{"compound": "tetragonal AgMgBa(1 0 0) surface", "space_group": "P4/nmm", "system": "11.7 Å thick", "method": "DFT-r2SCAN", "surface formation energy [J/m^2]": 0.55}